First-principles data

With PBEsol, we obtain for a substitutional Al impurity at the Ge site in a sheet of SnGeSSe3 (25% Al) (remark: doubtful) a total magnetization of the cell of 0.168 Bohr magnetons and a maximum local spin moment of 0.011 Bohr magnetons.

Calculations on a neutral missing Al atom (site 2 of 2) in InGaAl2O6 in R3, No. 146 (40-atom cell) with PBEsol yield a total magnetization of the cell of 3 Bohr magnetons and a maximum local spin moment of 0.344 Bohr magnetons.

With PBEsol, we obtain for a substitutional N impurity at the O site (4-fold site) in MnCo3O4 in C2/m, No. 12 (1 in 12) a lattice constant a of 5.666 Å, a b-axis lattice constant of 8.490 Å, a length of lattice vector c of 2.999 Å, an average distance from the impurity site to the 4 nearest atoms of 1.886 Å and a ΔV/V (per-atom volumes) of -4.942 %.

With PET-MAD-S 1.6 (machine-learned potential), we obtain for Sb substituting for Se in ZrSeTe in P-6m2 (1 in 8) (remark: doubtful: it includes the strain energy of another functional's geometry) a substitution energy E_sub of 1.84 eV.